α-cristobalite SiO2(101) surface with 4.9 single silanol groups per nm², band of the O-H stretch of weakly hydrogen-bonded OH bonded to Hf (one mode per cell) at the reacting site after the step O-Hf(C5H5)(NMe2)(OH)* + H2O → O-Hf(C5H5)(OH)2* + HNMe2 (earlier: HfCp(NMe2)3 binds at O-H and loses NMe2 as HNMe2, then H2O replaces the grafted group's NMe2 with OH, releasing HNMe2), 1.6 nm² cell; r2SCAN+rVV10 (remark: such values missed their lab check in r2SCAN+rVV10; the product may have lower forms); harmonic frequency: 3707 cm-1; harmonic frequency with H replaced by D: 2698 cm-1